Compound & Symmetry & Method & Rh 4d partial density of states at the Fermi level per eV per Rh atom & Ga 4s partial density of states at the Fermi level per eV per Ga atom & Ga 4p partial density of states at the Fermi level per eV per Ga atom & B 2p partial density of states at the Fermi level per eV per B atom \\
\hline
Rh6Ga2B & Fm-3m & r2SCAN & 0.75 & 0.21 & 0.11 & 0.16 \\